monoclinic HfO2, molybdenum interstitial, charge -3, spin 1/2, about C1 symmetry, nucleus: Hf with 7 O at 2.06 to 2.34 Å and 1 Mo at 2.73 Å, 2.73 Å from the atom with the most spin by PBEsol on HSE06 geometries (remark: hardly checked against measurements for such a metal; this charge is never the stable one; the orbital term is left out, and may be large; the isotropic part lacks core polarization) -> isotropic ¹⁷⁷Hf hyperfine coupling a 30.5 MHz, axial ¹⁷⁷Hf hyperfine coupling b (A∥ = a + 2b) 2.61 MHz